First-principles data

Q: What does DFT-r2SCAN give for a Zn atom (neighbours O at 1.90, 1.98 and 2.00 Å; nearest metal Zn at 2.80 Å; 1.91 Å from the defect) at an O vacancy (charge +1; the missing O was bonded to 1 In and 2 Zn; nearest metals Zn at 1.7 Å, Zn at 1.9 Å, In at 2.4 Å, In at 3.4 Å and Zn at 3.6 Å) in amorphous indium zinc oxide with an atomic In:Zn ratio of 1:1 (remark: not checked against measurements; a learned potential made the glass; it may ionize in a larger cell; the isotropic part lacks core polarization; this form is never the stable one in HSE06)?
A: The ⁶⁷Zn Fermi contact coupling constant is 162 MHz, the ⁶⁷Zn HFC tensor principal value of least magnitude is 152 MHz, the intermediate-magnitude principal component of the zinc-67 hyperfine interaction is 155 MHz and the largest-magnitude principal value of the ⁶⁷Zn hyperfine tensor is 179 MHz.

Q: What does PBEsol on r2SCAN+rVV10 geometries give for an m-HfO₂ (110) slab in vacuum (P21/c, 5 cation layers) (bare) (remark: not checked against measurements)?
A: The surface energy γ (mean of both faces) is 1.75 J m-2, the energy with respect to the bulk monoclinic (P21/c) phase is 828.6 meV per cation and the abs. face-to-face vacuum-level offset is 0.05 eV.

Q: What does ωB97M-V/SMD//B3LYP-D4 give for Si-Si bond breaking by HF in the presence of H₃O⁺ in water for silicon modeled as a Si(SiH₃)F₂-SiH₃ cluster (3 further explicit waters, etchant at 1 mol/L, its parts already together, associative path) (remark: this method missed its lab check; the change with temperature is unreliable)?
A: The Gibbs free energy of activation ΔG‡ at 80 °C for the greatest climb from the reactants or any previously reached minimum is 117.1 kJ mol⁻¹ and the log10 of the per-bond transition state theory rate in s⁻¹ at 80 °C with 1 M preformed etchant complex is -4.5.

Q: What does optB88-vdW//rev-vdW-DF2 give for the elementary step CH₃NHC* + * → CH₃NC* + H* on Co(0001) (remark: the same calculation in rev-vdW-DF2 missed its lab check)?
A: The barrier height from the adsorbed reactant to the transition state is 1.21 eV.

Task: estimate the RPBE//PBE0-D3(BJ) result for the gas-phase reaction Nb(N(CH3)2)5 → Nb(CH3NCH2)(N(CH3)2)3 + HN(CH3)2 (remark: not checked against measurements).
Answer: ΔrH(298 K) -2.5 kJ mol⁻¹

Q: What does HSE06 + transition-state theory with a kT/h prefactor give for regular bond between two silicon atoms near the Si(001)/Si₄O₅N₂ interface (1.0 Å into the Si from interface 1, total charge 0, reaction: Si-Si + H2O → Si-OH + H-Si) (remark: one path at one site in one model; not checked against measurements)?
A: The lg(kf/s⁻¹), ZPE-corrected, at 125 °C is -12.3, the lg(kf/s⁻¹), ZPE-corrected, at 400 °C is -1.7, the log10 of the ZPE-corrected reverse rate constant in s⁻¹ at 125 °C is -9.6 and the log10 of the ZPE-corrected reverse rate constant in s⁻¹ at 400 °C is -0.2.

Task: estimate the ωB97M-V//r2SCAN+rVV10 result for the reaction H* + H* → H2(g) (recombinative desorption; both atoms leave one Si atom) with both atoms from the first of two neighbouring top atoms that aren't dimerised (SiH-H and SiH-H) on strained Si(001)-2x1:H (+3.0% in-plane, negative for compression) (2.51 nm² cell) (remark: not checked against measurements; includes a rearrangement after desorption).
Answer: E_des of the gaseous product -0.07 eV

Q: What does r2SCAN+rVV10 on rev-vdW-DF2 geometries give for an ordered monolayer of the thiol C8H18S (R-SH → RS* + ½ H2, R = octyl) on clean copper (100) surface (5.26 molecules per nm², 2 per cell) (remark: this kind of calculation missed its lab check; without the metal adatoms that real thiolates bind; such changes were mostly too negative)?
A: The work function change upon coating is -1.80 eV.